Computed values

| formula | system | functional | remark | passivation reaction energy (negative if exothermic) exchanging atoms with α-rhombohedral B and Si (Fermi level at mid-gap of GaN) [eV] |
|---|---|---|---|---|
| a Si dangling bond (backed by three N) with B in place of the Si near the interface of Si3N4 on the polar faces of GaN | 1.0 Å into the amorphous Si3N4 from interface 2, the N face, (000-1), of GaN against Si3N4 | HISS | one site in one model; not checked against measurements | 0.53 |